With r2SCAN+rVV10, we obtain for an S atom (bonded to H and C, and to Hf of the surface; donating an H bond to O) of intact adsorbed MeSH on OH-terminated m-HfO2(-111) (terminal OH: 2.3 nm⁻², bridging OH: 2.3 nm⁻²) (coverage 0.76 per nm²) a bond length S-H of 1.37 Å, a bond length S-C of 1.81 Å, a bond length S-Hf (to the surface) of 2.80 Å, a hydrogen-bond length from H to its acceptor (donated to O) of 1.84 Å and a height above the adsorbate-free surface's top heavy atom of 1.0 Å. Calculations on an S atom (bonded to H and C, and to 2 W of the surface) of intact adsorbed MeSH on bare W(110) surface (coverage 0.88 per nm²) with r2SCAN+rVV10 (remark: at best metastable, as a reacted form is lower) yield a bond length S-H of 1.36 Å, a bond length S-C of 1.82 Å, a bond length S-W (to the surface) of 2.43 Å and a height above the adsorbate-free surface's top heavy atom of 2.0 Å. Calculations on an S atom (bonded to H and C, and to 2 Ru of the surface) of intact adsorbed EtSH on bare RuAl(110) (coverage 1.00 per nm²) with r2SCAN+rVV10 (remark: at best metastable, as a reacted form is lower) yield a bond length S-H of 1.36 Å, a bond length S-C of 1.84 Å, a bond length S-Ru (to the surface) of 2.29 Å and a height above the adsorbate-free surface's top heavy atom of 1.9 Å. With r2SCAN+rVV10, we obtain for an S atom (bonded to H and C, and to 2 Ru of the surface) of intact adsorbed PhSH on bare Ru(0001) surface (coverage 0.99 per nm²) (remark: at best metastable, as a reacted form is lower) a bond length S-H of 1.38 Å, a bond length S-C of 1.79 Å, a bond length S-Ru (to the surface) of 2.35 Å and a height above the adsorbate-free surface's top heavy atom of 1.9 Å. With r2SCAN+rVV10, we obtain for an S atom (in HHfI2S; bonded to H and Hf; accepting an H bond from O) of the adsorbed product of the step O-HfI3* + H2S → O-HfI2(SH)* + HI (earlier: HfI4 binds at O-H and loses I as HI) on α-cristobalite SiO2(101) with 4.9 single silanols per nm² (coverage 0.61 per nm²) (remark: the product may have lower forms) a bond length S-H of 1.35 Å, a bond length S-Hf of 2.47 Å, a hydrogen-bond length from H to its acceptor (accepted from O) of 2.22 Å and a height above the adsorbate-free surface's top heavy atom of 1.8 Å. With r2SCAN+rVV10, we obtain for an S atom (bonded to H and C, and to Ir of the surface; donating an H bond to O) of intact adsorbed BuSH on p(2×2)-O/Ir(111) (0.25 ML, fcc hollow) (coverage 0.98 per nm²) a bond length S-H of 1.35 Å, a bond length S-C of 1.84 Å, a bond length S-Ir (to the surface) of 2.33 Å, a hydrogen-bond length from H to its acceptor (donated to O) of 2.22 Å and a height above the adsorbate-free surface's top heavy atom of 1.2 Å.